{"compound": "gas-phase dissociative ionization e⁻ + AlH3(py) → AlH2(py) + H⁺ + 2 e⁻", "system": "py: pyridine", "method": "r²SCAN-D4//ωB97X-D3(BJ)", "remark": "not checked against measurements", "thermochemical threshold energy at 0 K [eV]": 16.78}